First-principles data

According to PBEsol, AgSe (Fm-3m) has a mean density of states in a window of roughly ±0.4 eV centred on EF of 0.474 states/eV per atom.

At the r2SCAN level, HfMn4Al8 (I4/mmm, no. 139) shows a mean density of states in a window of roughly ±0.4 eV centred on EF of 0.548 states/eV per atom.

According to PBEsol, FeHg13 (C2/m, no. 12) has a mean density of states in a window of roughly ±0.4 eV centred on EF of 0.423 states/eV per atom, a near-EF spin polarization of -36.23 % and a highest spin moment of any atom of 2.662 μB.

According to PBEsol, TaNbN2 (P-6, no. 174) (uniaxially strained by -3% along [0001]) has a mean density of states in a window of roughly ±0.4 eV centred on EF of 0.122 states/eV per atom.